Computed values

hexagonal Ni2YCaAs2 (space group P6_3/mmc, no. 194), neutral vacancy on the yttrium sublattice, 36-atom supercell, referenced to the pure elements / DFT (PBEsol) / formation enthalpy 4.84 eV